Th₂CI₃ (C2/m) by r²SCAN (remark: the magnetic order is undecided) -> magnetic moment 0.05 μ_B/atom
Bi₃Se₄Br (C2/m) by r2SCAN's bands fitted to HSE06's (with spin-orbit coupling) -> Eg used (HSE06+SOC) 1.00 eV
MgMnP2O7 (C2) by r2SCAN+U -> largest atomic magnetic moment 4.24 μ_B, spontaneous magnetization 0.00 T, E(lowest non-FM order) − E(FM) -1 meV per magnetic atom
SrCrO4 (I41/a), (001) surface, no spin by r²SCAN -> E_surf 0.47 J/m2
ZrF4 (P42/m) by r²SCAN -> phonon mean-free-path at a normalised accumulated thermal conductivity of 0.5 at 300 K (Peierls–Boltzmann equation, r²SCAN) 22.2 nm, average LTC at 300 K excluding isotope scattering, from r2SCAN Boltzmann transport calculations 4.64 W/mK, four-phonon scattering fraction for heat-carrying modes at 300 K from the Boltzmann transport equation with r2SCAN 6.3 %
ZrTa₂C₃(010) slab (Immm) by r²SCAN -> E_surf 1.70 J/m2
Mn₂VAl (Fm3̄m) by r²SCAN -> shear modulus of elasticity 82 GPa, modulus of elasticity 195 GPa
Mg₂CdSe₃ (Cc), temperature: 300 by GGA-PBEsol -> phonon thermal conductivity κph in the best heat-conducting direction at 300 K (Boltzmann transport, PBEsol functional) 5.00 W/mK, directionally averaged isotopically pure lattice thermal conductivity κ_lat at 300 K from the Boltzmann transport equation with the PBEsol functional 4.75 W/mK, four-phonon scattering fraction for heat-carrying phonons at 300 K (BTE, PBEsol) 17.0 %, mean free path at which the normalised cumulative κph reaches 0.5 at 300 K in PBEsol BTE calculations 116.7 nm, a-axis lattice thermal conductivity at 300 K (BTE, PBEsol) 4.84 W/mK, BTE-calculated LTC parallel to the b axis at 300 K using the PBEsol functional 4.35 W/mK
Sc₄ZrN₅ (Immm) by r²SCAN -> λep⟨(ħω)²⟩ 749 meV², α²F-weighted log-average phonon energy from r2SCAN 45.8 meV
Ag₃SbS₄ (Pmn2₁) by r²SCAN -> ρ 4.92 g/cm^3, E_compound − E_competing phases 9 meV/atom, cohesion energy 3.05 eV per atom
Y3HgC (Imma) by r²SCAN -> formation enthalpy -0.56 eV per atom
Gd₂ZrO₅ (Cmcm), temperature: 300 by Boltzmann equation in PET-OMat, on a structure that the potential relaxed and DFT didn't (remark: without scattering by spins) -> BTE-calculated LTC along the b axis at 300 K using a machine-learning force field (MLFF) 5.23 W/mK, κph ∥ c (300 K, BTE, ML potential) 8.17 W/mK
Zr5Sn4 (P63/mcm) by r2SCAN+rVV10 -> min. plasma freq. over all directions 2.31 eV, free-carrier plasma frequency along the direction where it is highest 3.61 eV, plasma frequency ωp along a 2.31 eV, plasma frequency for light polarized along b 2.31 eV, intraband plasma frequency for c-axis polarisation 3.61 eV, root-mean-square band velocity at EF 3.71 10⁵ m/s
Au₂GeO₃(110) slab (Cmc2₁) by r²SCAN -> work function Φ 5.59 eV
Rb12Na (Im-3) by r²SCAN -> formation enthalpy 0.02 eV per atom
ScMn₆Ge₆ (P6/mmm) by r²SCAN -> middle principal plasma frequency normalised by the highest 1, α_sol (flat surface) 46 %, daylight transmittance at a film thickness of 10 nm 25 %, LSPR quality factor −ε′/ε″ (λ = 800 nm) 0.00, optical reflectivity at a wavelength of 800 nm 56 %, polarization contrast in reflectance at 800 nm 11 points